r2SCAN meta-GGA predicts that Pt2CoNb (#59) has an elastic stiffness C44 of 74.2 GPa, an elastic stiffness C55 of 95.7 GPa and an elastic stiffness C66 of 92.7 GPa. r2SCAN meta-GGA predicts that La2SrB18 (#123) has an elastic stiffness C11 of 475 GPa, an elastic stiffness C12 of 20.9 GPa, an elastic stiffness C13 of 19.8 GPa, an elastic stiffness C33 of 473 GPa, an elastic stiffness C44 of 93.3 GPa and an elastic stiffness C66 of 93.1 GPa. r2SCAN meta-GGA gives Rh2RuCr (#25) an elastic stiffness C11 of 459 GPa, an elastic stiffness C12 of 128 GPa, an elastic stiffness C13 of 150 GPa, an elastic stiffness C22 of 482 GPa, an elastic stiffness C23 of 141 GPa and an elastic stiffness C33 of 451 GPa. r2SCAN meta-GGA gives V2Ta2TiB6 (#65) an elastic stiffness C11 of 625 GPa, an elastic stiffness C12 of 110 GPa, an elastic stiffness C13 of 144 GPa, an elastic stiffness C22 of 624 GPa, an elastic stiffness C23 of 143 GPa and an elastic stiffness C33 of 519 GPa. r2SCAN meta-GGA gives Zr9LaO20 (#1) an elastic stiffness C44 of 49.2 GPa, an elastic stiffness C55 of 98.1 GPa, an elastic stiffness C66 of 93.6 GPa, an elastic stiffness C14 of 15.3 GPa, an elastic stiffness C15 of 5.7 GPa and an elastic stiffness C16 of 15.3 GPa. r2SCAN meta-GGA gives paracelsian-type Ga2SrSi2O8 an elastic stiffness C44 of 48.4 GPa, an elastic stiffness C55 of 30.3 GPa, an elastic stiffness C66 of 40.8 GPa, an elastic stiffness C15 of -5.5 GPa, an elastic stiffness C25 of -3.9 GPa and an elastic stiffness C35 of 1.7 GPa. r2SCAN meta-GGA predicts that Pd2Ni2Ti2ZrAs4 (#6) has an elastic stiffness C44 of 70.9 GPa, an elastic stiffness C55 of 59.6 GPa, an elastic stiffness C66 of 70.4 GPa, an elastic stiffness C15 of 3.6 GPa, an elastic stiffness C25 of 0.1 GPa and an elastic stiffness C35 of 3.9 GPa. r2SCAN+U predicts that Sc2FeBiO6 (#146) has an elastic stiffness C11 of 286 GPa, an elastic stiffness C12 of 147 GPa, an elastic stiffness C13 of 114 GPa, an elastic stiffness C33 of 215 GPa, an elastic stiffness C44 of 69.0 GPa and an elastic stiffness C14 of 3.7 GPa.